Calculated properties

compound, symmetry, system, theory, lattice constant a [Å], lattice constant c [Å], mean distance from the doped site to its 12 nearest neighbours [Å], change in volume per atom [%]
L10 NiPt, P4/mmm, "Mo_{Ni} center, 1 in every 16 substituted", r²SCAN, 2.708, 3.614, 2.666, 1.009